monoclinic HfO2(-111) with a hydroxylated surface of 2.3 μ1-OH and 2.3 bridging OH per nm², onto which 6.1 HCl per nm² were added, recoil ejection of HCl from the surface, one trajectory at 0 K in a 1.31 nm² cell, HCl (no covalent bonds to the surface, Cl highest) recoiling as a whole along the outward normal with 0.3374 eV by r²SCAN molecular dynamics -> kinetic energy of the HCl along the normal (at 40.3 fs) 0.27 eV, kinetic energy of the HCl along the normal (at 85.3 fs) 0.18 eV, kinetic energy of the HCl along the normal (at 142.3 fs) 0.12 eV